Calculated properties

TaB2 (P6/mmm), on the lattice of CrB2; SevenNet-0 (machine-learned potential); elastic stiffness constant C44 153.0 GPa; Poisson's ratio (Hill) 0.361; polycrystalline longitudinal sound velocity 7.023 km s⁻¹; polycrystalline transverse sound velocity 3.275 km s⁻¹; Debye temperature from elastic constants 556.8 K
YPt4Ag (F-43m, no. 216), at the lattice parameters of CaPt4Ag; HSE; calculated E_gap 0.0 eV
C10H18Br2N4S2Sn (P-1, no. 2); optB88-vdW (remark: doubtful: the cell's symmetry or starting geometry may have kept it from a lower structure); electron band mass 3.64 m_e
Y2Cu2O5 (P42/m, no. 84); PET-OMat-S (machine-learned potential); lowest zone-centre optic mode frequency (negative when imaginary) 96.59 cm-1